Simulation summary

crystal, symmetry, functional, volume per atom [A^3/atom]
Fe2Mn5O8, "P1, No. 1", r2SCAN+U, 11